| compound | space group | system | functional | remark | result |
|---|---|---|---|---|---|
| Fr2AsOCl4F | I4mm, No. 107 | - | r2SCAN+D3(BJ) | - | m_h* (harmonic average over directions) 6.311 m0 |
| CsRb3TeHI | Imm2, No. 44 | +1.5% shear strain between [100] and [010] | DD-PBE0 | - | calculated bandgap energy 3.90 eV |
| ZrSn2S2Se4 | P-3m1 | - | r2SCAN | doubtful: it includes the strain energy of another functional's geometry | ΔH_f -0.83 eV atom⁻¹ |
| NaLiSnF6 | P312, No. 149 | - | rSCAN | doubtful: it includes the strain energy of another functional's geometry | ΔH_f -2.96 eV atom⁻¹ |
| H3OBr | R3m | - | r2SCAN+D3(BJ) | - | ΔH_f -0.88 eV atom⁻¹ |
| AgAlSe2 | P3m1, No. 156 | -0.75% uniaxial strain along [1-100] | CHGNet 0.3.0 (machine-learned potential) | - | strain energy 0.150 meV atom⁻¹; applied uniaxial stress (σ > 0 for tension) -0.237 GPa |
| LaAuZnSb2 | P3m1, No. 156 | - | rVV10 | - | calculated bandgap energy 0.00 eV |
| Ti2SeS | Imma, No. 74 | on the lattice of Zr2SeS | PBEsol | without LO-TO splitting | top zone-centre optical mode 307 cm^-1 |
| Sc3W2Se | Immm, No. 71 | - | PET-OMAD-S (machine-learned potential) | - | V/N 19.7 Å^3/atom |
| Cd4MgZnSe5Te | Cm | - | r2SCAN | - | V/N 28.4 Å^3/atom |
| MgMn2Hg2Te5 | Imm2, No. 44 | on the lattice of MgCd2Hg2Te5 | MACE-MPA-0 (machine-learned potential) | - | lowest zone-center optical phonon frequency (negative if imaginary) 25.58 cm^-1 |
| NaLaOsH6 | F-43m, No. 216 | - | PBEsol | - | effective mass of electrons 0.72 m0 |
| Mo3SSe4Te | Cm | - | GFN1-xTB (tight binding) | doubtful: it relaxed to a cell whose proportions differ from the given one's by over 8% | effective mass of electrons 1.21 m0 |
| Ag2LiGaF6 | Fm-3m | on the lattice of K2LiGaF6 | MS2 | - | calculated minimum vertical band gap 2.482 eV |
| Sn3Ge2Pb | I-4m2, No. 119 | - | SevenNet-0 (machine-learned potential) | - | bulk modulus B 36 GPa |
| Ti2Rh | I4/mmm, No. 139 | +1% biaxial strain in the (100) plane | HSE06 | - | V/N 15.3 Å^3/atom |